Crystal	Space group	System	Theory	Remark	Result	measured
Sn2Pb3Si3	P3m1	-	LDA+SOC	doubtful: it includes the strain energy of another functional's geometry	formation energy from the elements 0.34 eV per atom	-
rhombohedral ordered SnS₀.₅Se₀.₅	R3̄m, #166	-	MACE-MPA-0 (machine-learned potential)	-	cell volume per atom 26.4 Å³ per atom	-
nevskite (BiSe)	P3̄m1, #164	+1.5% biaxial strain in the (0001) plane	PBE+D3(BJ)	-	a 4.280 Å; c-axis lattice parameter 22.21 Å; density 8.140 g/cm^3; average nearest-neighbour interatomic distance 2.945 Å; smallest first-neighbour distance of selenium 2.882 Å; longest Se bond length in the first coordination shell 3.100 Å	unstrained BiSe (P-3m1): a = 5.99 Å (298 K); unstrained BiSe (nevskite, P-3m1): density = 8.31 g/cm³ (from X-ray cell)
CdI2-type HfSe₂	-	+1.6% uniaxial strain along [11-20]	DFT (LDA)	-	cell volume per atom 23.5 Å³ per atom	-
rhombohedral MgSiN₂	R3m, #160	-3% biaxial strain in the (0001) plane	HSE06@PBE	-	theoretical band gap 2.91 eV	unstrained MgSiN2 (Pna21): band gap = 5.6 eV (X-ray emission and absorption)
chalcopyrite BeSiN₂	-	-	PET-OMat-S (machine-learned potential)	-	formation energy from the elements -1.29 eV per atom	-
NiAg11Sn3Sb	Pm	-3% biaxial strain in the (100) plane, other dimensions held	DFT (LDA)	-	density of states within about 0.4 eV of the Fermi energy 0.306 states/eV per atom	-
cubic ordered Al₀.₂₅In₀.₇₅	Pm3̄m, #221	-	DFT-r2SCAN	-	cell volume per atom 24.1 Å³ per atom	-
orthorhombic zirconium titanium nitride (Zr₅TiN₆)	Pmmm, #47	-2% biaxial strain in the (001) plane	PET-OMat-S (machine-learned potential)	-	strain energy per atom 13.56 meV/atom; average of the two in-plane principal stresses (tension taken as positive) -9.561 GPa	-
rhombohedral ordered PbHf₀.₅Zr₀.₅O₃	R3m, #160	at 6 GPa	DFT-PBE	-	a 5.836 Å; c-axis lattice parameter 14.45 Å; density 9.122 g/cm^3; average nearest-neighbour interatomic distance 2.114 Å	-
Al2PAs	Pm	-	PET-OMat-S (machine-learned potential)	-	Θ_D (elastic) 444.8 K	-
NiAs	F-43m	-	PET-OMat-S (machine-learned potential)	-	formation energy from the elements 0.05 eV per atom	NiAs (hexagonal, P63/mmc): formation enthalpy = -72 kJ/mol, or -0.373 eV/atom (298 K)
fluorite-type PtSn₂	Fm3̄m, #225	on the lattice of PtIn2	DFT-PBEsol	-	average nearest-neighbour interatomic distance 2.760 Å; Sn-site bond length averaged over the 4 nearest neighbours 2.760 Å	-
orthorhombic strontium lanthanum niobium oxide (Sr₂LaNbO₆)	Pmm2, #25	-	DFT-PBEsol	without LO-TO splitting	highest phonon wavenumber at q = 0 (without LO–TO splitting) 768 1/cm	-
orthorhombic ordered W₀.₅Mo₀.₅	Ama2, #40	-	SCAN	-	formation energy from the elements 0.10 eV per atom	-
orthorhombic palladium silicide (Pd₂Si)	Pnnm, #58	at 5 GPa	DFT-r2SCAN	-	longest Si bond length in the first coordination shell 2.806 Å; volume strain ε_V -3.455 %	-
hexagonal ordered Mo₀.₇₅W₀.₂₅S₂	P6̄m2, #187	-	GFN1-xTB (tight binding)	doubtful: it relaxed to a cell whose proportions differ from the given one's by over 8%	bulk modulus B 56 GPa	-
tetragonal barium zirconium lead oxide (Ba₂ZrPbO₆)	P4/mmm, #123	-	DFT-r2SCAN	doubtful	direction-averaged hole mass m_h (harmonic mean) 0.598 m_e	-
hexagonal potassium zinc phosphide (KZnP)	P6₃/mmc, #194	+2% biaxial strain in the (0001) plane, other dimensions held	revPBE	without LO-TO splitting	highest phonon wavenumber at q = 0 (without LO–TO splitting) 264 1/cm	-
trigonal ordered In₀.₅Ga₀.₅S	P3m1, #156	-	DFT (LDA)	-	cell volume per atom 22.7 Å³ per atom	-
trigonal ordered Mg₂Ge₀.₅Si₀.₅O₄	P3m1, #156	-0.8% uniaxial strain along [0001]	WC	-	theoretical band gap 4.04 eV	-
tetragonal thorium germanide (Th₃Ge₂)	P4/mbm, #127	-1.5% biaxial strain in the (001) plane	DFT-r2SCAN	-	density of states within about 0.2 eV of the Fermi energy 0.834 states/eV per atom; strain energy per atom 5.443 meV/atom; average of the two in-plane principal stresses (tension taken as positive) -2.241 GPa	-
orthorhombic TiW intermetallic	Cmmm, #65	+3% biaxial strain in the (010) plane, other dimensions held	DFT-PBE	-	softest optical mode frequency at q = 0 (negative if unstable) 133.4 1/cm	-
trigonal ordered Sn₀.₅Ge₀.₅	P3̄m1, #164	-	SCAN	-	density of states within about 0.2 eV of the Fermi energy 0.034 states/eV per atom	-